[HSE06] WSi5C6 (C222): mean atomic volume = 10.9 Å^3/atom
[rev-vdW-DF2] Sc2HfTe4 (Cmmm): mean atomic volume = 27.8 Å^3/atom
[PET-MAD-S 1.6 (machine-learned potential)] SnGe₅S₂Te₄ (Cm), under uniaxial strain of +1% in the [100] direction: mean atomic volume = 27.1 Å^3/atom
[AM05] TiNiGe (Pnma), ε_biax = +0.75% in the (001) plane: mean atomic volume = 13.6 Å^3/atom
[PBEsol] Ca₂Au₃Ga (Pmm2): mean atomic volume = 21.4 Å^3/atom
[PET-OMAD-S (machine-learned potential)] Mg₃SnSe₄ (I4̄2m): mean atomic volume = 28.7 Å^3/atom
[r2SCAN] HfNb₂Mo (Cmmm): mean atomic volume = 18.3 Å^3/atom
[r2SCAN+rVV10] ScHfN₂ (P6₃/mmc): mean atomic volume = 11.5 Å^3/atom
[WC] Cd₃Se₂Te (P3m1), ε_biax = -1.5% in the (0001) plane: mean atomic volume = 29.9 Å^3/atom
[LDA] BSe (R3̄m), ε_biax = -1% in the (0001) plane: mean atomic volume = 15.5 Å^3/atom
[HSE06+D3(BJ)] Sb₂S₂Te (C2/m): mean atomic volume = 25.3 Å^3/atom
[PBEsol] NaSbN2 (R-3m): mean atomic volume = 12.6 Å^3/atom
[PBEsol] TaNb3V6Al2 (R3m): mean atomic volume = 14.8 Å^3/atom
[optB88-vdW] ordered Si₀.₅Ge₀.₂₅Sn₀.₂₅ (P3m1), under an applied pressure of 0.5 GPa: mean atomic volume = 24.5 Å^3/atom
[r2SCAN+rVV10] MgScCoNi₃ (R3m): mean atomic volume = 13.1 Å^3/atom
[vdW-DF-cx] TaIrGe (P-6m2): mean atomic volume = 15.4 Å^3/atom